Computed values

According to DFT-LDA, monoclinic (P21/c) HfO2 with Y on 12.5% of the cation sites and compensating vacancies on 3.12% of the O sites, with the dopants clustered on neighbouring sites (stress-free, Hf28Y4O62 cell) (remark: not checked against measurements) has an energy relative to the polar Pca21 phase of -28.1 meV per formula unit. According to r2SCAN+rVV10, zinc blende Al0.75Sc0.25N with C on 2.08% of the anion sites and O on 2.08% of the anion sites (zero pressure, one Al$_{36}$Sc$_{12}$CN$_{46}$O SQS) has an effective coordination number of O of 3.6, a mean bond length of O of 1.957 Å, an effective coordination number of C of 4.0 and a mean bond length of C of 1.943 Å.